Q: What does HSE give for Ti4ZnSiC2 in P-6m2, hexagonal?
A: The DOS within ~0.2 eV of E_F is 0.317 states/eV per atom.

Task: estimate the vdW-DF result for VCu in Pmma, orthorhombic.
Answer: DOS within ~0.2 eV of E_F 0.871 states/eV per atom and mean carrier speed at the Fermi energy 3.163 10⁵ m/s

Task: estimate the r²SCAN+rVV10 result for Ag3Pd in I4/mmm.
Answer: DOS within ~0.2 eV of E_F 0.262 states/eV per atom and mean carrier speed at the Fermi energy 11.17 10⁵ m/s

Task: estimate the HSE result for Sc2CuGa3 in P3m1, trigonal.
Answer: DOS within ~0.2 eV of E_F 0.167 states/eV per atom

Task: estimate the GGA-PBEsol result for Ti2SiSn in I-4m2, tetragonal.
Answer: DOS within ~0.2 eV of E_F 0.781 states/eV per atom, mean carrier speed at the Fermi energy 3.130 10⁵ m/s, G_VRH 69.44 GPa, VRH Young's modulus 176.9 GPa, elastic constant C11 211.9 GPa and elastic constant C12 146.6 GPa

Q: What does r²SCAN give for HfTiGaC in P-3m1, trigonal?
A: The DOS within ~0.2 eV of E_F is 0.309 states/eV per atom.

Task: estimate the BEEF-vdW result for Ba2ZrFeO6 in Fm-3m.
Answer: DOS within ~0.2 eV of E_F 0.224 states/eV per atom, spin polarization near the Fermi level 57.01 % and maximum local spin moment 3.308 Bohr magnetons

Q: What does HSE give for BaPtS in P63/mmc?
A: The DOS within ~0.2 eV of E_F is 0.040 states/eV per atom.